Calculated properties

We ran r2SCAN+rVV10 on a single Zr adatom on bare InP(110) (remark: this method missed its lab check on metal adatoms; the adatom is metastable, as it's lower once it enters or rearranges the surface; it lies within the top layers, so is no ordinary adatom) and found that its atomic adsorption energy with respect to the isolated atom (negative means binding) is -4.564 eV.
When a single N adatom on monolayer WS$_{2}$ is calculated with DFT-PBEsol (remark: not checked against measurements; the adatom is metastable, as it's lower once it enters or rearranges the surface), the atomic adsorption energy with respect to the isolated atom (negative means binding) is -1.652 eV.
When a single Sn adatom on clean InAs(110) is calculated with HSE06+D3(BJ)//r2SCAN+rVV10 (remark: the same calculation in r2SCAN+rVV10 missed its lab check on metal adatoms; the adatom is metastable, as it's lower once it enters or rearranges the surface), the atomic adsorption energy with respect to the isolated atom (negative means binding) is -2.597 eV.
We ran RPBE on an isolated Pd adatom on 2 ML of pseudomorphic Pd on W(110) (remark: the same calculation in r2SCAN+rVV10 missed its lab check on metal adatoms; the added element's arrangement is assumed) and found that its atomic adsorption energy with respect to the isolated atom (negative means binding) is -2.393 eV.
When an isolated Fe atom on Ru(0001) precovered with 1 ML of fcc-site H is calculated with r2SCAN+rVV10 (remark: this method missed its lab check on metal adatoms), the atomic adsorption energy with respect to the isolated atom (negative means binding) is -3.307 eV.
When an isolated Al adatom on Cu(100) under 3% biaxial compressive strain is calculated with RPBE (remark: the same calculation in r2SCAN+rVV10 missed its lab check on metal adatoms), the atomic adsorption energy with respect to the isolated atom (negative means binding) is -2.969 eV.
When a chlorine adatom on palladium (111) is calculated with DFT-PBEsol (remark: not checked against measurements), the atomic adsorption energy with respect to the isolated atom (negative means binding) is -3.568 eV.
We ran r2SCAN+rVV10 on a single Na adatom on monolayer 1T-ZrS2 (remark: this method missed its lab check on metal adatoms; may depend on the cell and k-mesh) and found that its atomic adsorption energy with respect to the isolated atom (negative means binding) is -2.647 eV.
When a single Zr adatom on Os(0001) is calculated with DFT-PBEsol (remark: the same calculation in r2SCAN+rVV10 missed its lab check on metal adatoms), the atomic adsorption energy with respect to the isolated atom (negative means binding) is -7.977 eV.
When a gallium adatom on hafnium (0001) is calculated with DFT-PBEsol (remark: the same calculation in r2SCAN+rVV10 missed its lab check on metal adatoms), the atomic adsorption energy with respect to the isolated atom (negative means binding) is -3.578 eV.
When a single N adatom on bare TaC(100) is calculated with RPBE (remark: not checked against measurements), the atomic adsorption energy with respect to the isolated atom (negative means binding) is -5.010 eV.
We ran r2SCAN+rVV10 on a single sodium adatom on the clean (100) surface of silicon with a p(2×2) buckled-dimer reconstruction (remark: this method missed its lab check on metal adatoms; probably depends on the cell's size) and found that its atomic adsorption energy with respect to the isolated atom (negative means binding) is -2.397 eV.
When an oxygen adatom on aluminum (110) is calculated with RPBE (remark: not checked against measurements), the atomic adsorption energy with respect to the isolated atom (negative means binding) is -6.623 eV.
We ran r2SCAN+rVV10 on a single Co adatom on the Mo(110) surface alloy with 25 at.% Pd in the outermost layer (remark: this method missed its lab check on metal adatoms; functionals disagree on its spin; the added element's arrangement is assumed) and found that its atomic adsorption energy with respect to the isolated atom (negative means binding) is -4.169 eV.
When a single Ta adatom on monolayer h-BN is calculated with rev-vdW-DF2 (remark: the same calculation in r2SCAN+rVV10 missed its lab check on metal adatoms; a closer site of lower spin may have been missed; functionals disagree on its spin), the atomic adsorption energy with respect to the isolated atom (negative means binding) is -0.692 eV.
When a single Ir adatom on the bare wurtzite ZnO(10$\bar{1}$0) surface is calculated with rev-vdW-DF2 (remark: the same calculation in r2SCAN+rVV10 missed its lab check on metal adatoms; the adatom is metastable, as it's lower once it enters or rearranges the surface), the atomic adsorption energy with respect to the isolated atom (negative means binding) is -3.356 eV.